{"formula": "clean strained-Si (001) surface (2×1, +3.0% in-plane strain)", "case": "reaction SiHCl3(g) → SiHCl2* + Cl* (dissociative adsorption; the two halves go to the two atoms of one dimer) at whichever two nearby dimer atoms give the lowest path (bare Si and bare Si), A = 2.51 nm² per surface cell", "xc": "r2SCAN+rVV10", "Si-Si distance at the transition state (a bond that the reaction forms) [Å]": 3.06, "Cl-Si distance at the transition state (a bond that the reaction forms) [Å]": 2.39, "Si-Cl distance at the transition state (a bond that the reaction breaks) [Å]": 2.17, "lower bound on the transition state's imaginary frequency [cm-1]": 82}